{"compound": "hcp Ni", "space_group": "P63/mmc", "system": "Pd substituting for Ni, 1 in 36", "method": "r2SCAN+rVV10", "density of electronic states g(E) within roughly 0.4 eV on either side of the Fermi level [states/eV per atom]": 1.377, "spin polarization near EF [%]": -78.04, "cell spin magnetic moment [μ_B]": 24.31, "maximum site-projected spin moment [μ_B]": 0.762}